Simulation summary

- LiAcBiH [P3m1]: r2SCAN+SOC valence spin splitting 14 meV, valence spin splitting coefficient α 0.25 eV Å, conduction spin splitting 6 meV, conduction spin splitting coefficient α 0.30 eV Å
- YIrAs [P$\bar{6}$2m, #189]: r²SCAN formation energy -1.1 eV/atom
- Ba3CaBi2O9 [Immm]: r2SCAN shifted to the HSE06 gap refractive index at 589 nm (along a) 2.24, refractive index at 589 nm (along b) 2.30, refractive index at 589 nm (along c) 2.26
- Ag$_3$CrS$_4$ [Pmn2$_1$, #31]: r²SCAN plasma frequency 1.06 eV, rms Fermi velocity 1.40 ×10⁵ m/s, resistivity times mean free path 66.6 ×10⁻¹⁶ Ω m², lowest plasma frequency 0.90 eV, highest plasma frequency 1.26 eV, resistivity times mean free path along best axis 48.7 ×10⁻¹⁶ Ω m²
- Li2Ge4O9 [Pca21]: r2SCAN shifted to the HSE06 gap refractive index at long wavelengths 1.72, electronic permittivity 2.97, refractive index at 589 nm 1.74, birefringence at long wavelengths 0.002, birefringence at 589 nm 0.003, Abbe number 51
- Cr$_5$Se$_8$ [C2/m, #12]: r²SCAN log moment slope with log volume 0.51, hydrostatic bulk modulus 56.1 GPa
- Sc2NiRh3 [R-3m]: r²SCAN resistivity times mean free path along worst axis 13.8 ×10⁻¹⁶ Ω m²
- Pd2NiGa [Fmmm]: r²SCAN magnetic moment 0.0 μB/atom
- Pb2CeF8 [C2/m]: r2SCAN+rVV10 electron mass (along b) 6.3 m_e
- CsCdAsSe$_3$ [P2$_1$/c, #14]: r2SCAN+rVV10 distance to the next valence band 0.00 eV
- Am2TiO4 [I4/mmm]: r2SCAN+U states at the Fermi level 0.23 per eV per atom
- SrLa$_2$Co$_3$O$_9$ [P$\bar{1}$, #2]: r2SCAN+U electrons per atom (filled shells, O 2p) 5.0, band centre from the Fermi level (filled shells, O 2p) -2.83 eV